When CdS (R3m) is calculated with r²SCAN+rVV10 and r²SCAN, the electron Frohlich coupling is 0.534, the electron polaron binding is 20 meV, the electron polaron mass is 0.17 m_e, the hole Frohlich coupling is 1.25, the hole polaron binding is 47 meV and the hole polaron mass is 1.3 m_e. When Sr2MoO5 (P1) is calculated with r2SCAN (remark: signs depend on the cell's orientation), the piezoelectric stress coefficient (e31) is 0.00 C/m², the piezoelectric stress coefficient (e32) is 0.00 C/m², the piezoelectric stress coefficient (e33) is 0.00 C/m², the piezoelectric stress coefficient (e34) is 0.00 C/m², the piezoelectric stress coefficient (e35) is 0.01 C/m² and the piezoelectric stress coefficient (e36) is 0.03 C/m². We ran r2SCAN on BaSr2MgSi2O8 (P-3m1) (at 600 K) and found that its lattice thermal conductivity is 1.6 W/(m K), its isotopically pure lattice thermal conductivity is 1.6 W/(m K), its lattice thermal conductivity in 100 nm grains is 1.5 W/(m K), its lattice thermal diffusivity is 0.55 mm²/s, its isochoric heat capacity is 2.86 MJ/(m³ K) and its heat capacity weighted anharmonic linewidth percent of frequency is 6.7. We ran r²SCAN with spin–orbit coupling on holes in LiSr2Ge3 (Fmmm) (remark: The undoped crystal's own electrons and holes change the coefficient by 10 μV/K or more up to 10²⁰ per cm³ at 300 K, up to 10²¹ at 600 K and up to 10²¹ at 900 K, and the second set's often at heavier doping and lower temperature too. Those values, of which some even have their sign reversed, hang on the overlap, and on giving electrons and holes the same relaxation time. r2SCAN can close a real gap. HSE06 gives these bands no gap) and found that its Seebeck coefficient at 600 K (doping 1e+18 per cm³) is -19 μV/K, its Seebeck coefficient at 600 K (doping 1e+19 per cm³) is -19 μV/K, its Seebeck coefficient at 600 K (doping 1e+20 per cm³) is -16 μV/K and its Seebeck coefficient at 600 K (doping 1e+21 per cm³) is 13 μV/K.